{"compound": "wurtzite gallium(III) nitride", "system": "Au substitutional on Ga", "method": "HSE06", "most positive stable charge state [e]": 1, "lowest stable charge state [e]": -2}
{"compound": "the gas-phase reaction Si(NMe2)(OiPr)3 → Si(OiPr)3 + NMe2", "method": "a collision-limit estimate on ωB97M(2)//PBE0-D3(BJ)", "remark": "not checked against measurements", "upper-bound log10 k(p→∞) at 200 °C, with k in s⁻¹": -27.6, "upper-bound log10 k(p→∞) at 300 °C, with k in s⁻¹": -19.2, "upper-bound log10 k(p→∞) at 400 °C, with k in s⁻¹": -13.3}